DFT results

At the r2SCAN level, Ca3AlN3 in Cmcm (on the lattice of Ca3MnN3) shows a theoretical band gap of 0.70 eV. At the PBEsol level, rhombohedral cesium beryllium arsenide Cs4BeAs2 in R-3m shows a theoretical smallest direct gap of 1.271 eV. According to PBEsol, orthorhombic intermetallic V2Pt3 in Immm (-1.5% biaxial strain in the (100) plane) has a volume of 13.8 Å³ per atom. At the PBE0 level, Ba2TlSbO6 in Fm-3m shows a theoretical band gap of 1.75 eV. According to LDA, cubic silver manganese fluoride AgMnF3 in Pm-3m (on the lattice of AgZnF3) has a net moment of 0.95 μB per atom. At the SevenNet-0 (machine-learned potential) level, rhombohedral Nb5CN4 in R-3m (at 5 GPa) shows a volume of 10.9 Å³ per atom. At the M06-SX level, orthorhombic Cs3H2F in Fmmm shows a theoretical band gap of 3.62 eV. According to PBEsol, tetragonal intermetallic Zr2CrAg in P4/mmm has an elastic constant C13 of 107.8 GPa, an elastic constant C33 of 139.3 GPa, an elastic constant C44 of 22.93 GPa, a Poisson's ratio (Hill average) of 0.401, a longitudinal speed of sound in a polycrystal of 4.489 km/s and a transverse speed of sound in a polycrystal of 1.822 km/s. According to WC, rhombohedral CSi7 in R-3m has an energy of formation of 0.43 eV per atom. At the HSE06+D3 level, hexagonal niobium chloride NbCl5 in P63/mmc (remark: doubtful: two programs disagree under rev-vdW-DF2) shows a lattice constant a of 7.468 Å and a lattice constant c of 8.082 Å. According to OFR2, triclinic SiSbTe3 in P1 (remark: doubtful: it includes the strain energy of another functional's geometry) has an energy of formation of -0.01 eV per atom. According to SCAN, orthorhombic intermetallic BaCa2Al in Cmcm (on the lattice of BaCa2Sn) has a density of states within about 0.2 eV of the Fermi level of 1.016 states/eV per atom. At the N12 level, trigonal ZnSb2O6 in P-31m shows a bulk modulus of 136 GPa. At the r2SCAN+rVV10 level, trigonal radium zinc phosphide RaZn2P2 in P-3m1 shows a theoretical band gap of 0.85 eV. According to rVV10, monoclinic Si2H8N2 in P21/c (at 2 GPa) has a volume of 9.1 Å³ per atom. According to r2SCAN+D3(BJ), monoclinic Se2S in P21 (at 8 GPa) has a longest distance from Se to its first shell of neighbours of 2.546 Å and a change in volume of -24.79 %. According to r2SCAN, orthorhombic nickel boride Ni5B2 in Cmmm (remark: doubtful) has a volume of 9.1 Å³ per atom. At the r2SCAN level, AlB2-type PuB2 in P6/mmm (+2% uniaxial strain along [0001]) (remark: not the ground state) shows a theoretical band gap of 0.00 eV. At the DD-r2SCANH level, C8H4N2Se2 in P21/c (on the lattice of C8H4N2S2) shows a theoretical smallest direct gap of 4.668 eV. According to GW (G0W0 from HSE06), Au2SiO3 in P21/m has a theoretical band gap of 2.86 eV. At the PBEsol level, triclinic ordered Al0.5Ga1.5Sn2O7 in P1 shows a theoretical band gap of 1.64 eV. According to r2SCAN, LaYO3 in Imma (-2% biaxial strain in the (100) plane) has a mean electron mass of 1.07 electron masses. At the HSE06 level, hexagonal intermetallic SrAg3 in P63/mmc shows a theoretical band gap of 0.00 eV. According to PBEsol, tetragonal hafnium boride Hf3B2 in P4/mbm (on the lattice of Ta3B2) has a bulk modulus of 275 GPa. At the WC level, B2 CuZr (+4.5% uniaxial strain along [111]) shows a theoretical band gap of 0.00 eV. According to mBJ, rhombohedral indium gallium aluminum antimonide InGa2Al3Sb6 in R3 has a mean electron mass of 0.09 electron masses. At the PBEsol level, trigonal silver copper antimonide Ag8CuSb3 in P3m1 shows an energy of formation of 0.17 eV per atom. Experimentally, S (orthorhombic, Fddd) at ambient pressure has a refractive index of 2.04 (at 589 nm, single value). At the rev-vdW-DF2 level, S in P-1 (at 1 GPa) shows an onset of strong absorption (10 per μm) of 2.441 eV, a reflectance at 589 nm of 26.64 %, a refractive index at 589 nm of 3.131, an extinction coefficient at 589 nm of 0.072, a refractive index at 193 nm of 2.000 and an extinction coefficient at 193 nm of 0.926. At the r2SCAN level, cubic intermetallic MgAu2Ga in Fm-3m shows a density of states within about 0.2 eV of the Fermi level of 0.267 states/eV per atom. At the GW (G0W0 from HSE06) level, rhombohedral titanium platinum sulfide Ti3PtS8 in R-3m shows a theoretical band gap of 1.02 eV. According to PET-OMat-S (machine-learned potential), orthorhombic Pb2SnSeTe2 in Immm has a shear modulus (Hill average) of 19.64 GPa, a Young's modulus (Hill average) of 51.00 GPa, a Poisson's ratio (Hill average) of 0.298, a longitudinal speed of sound in a polycrystal of 3.063 km/s, a transverse speed of sound in a polycrystal of 1.642 km/s and an elastic Debye temperature of 170.3 K. At the PBEsol level, orthorhombic tantalum titanium silicide TaTi3Si2 in Fmm2 shows an energy of formation of -0.72 eV per atom.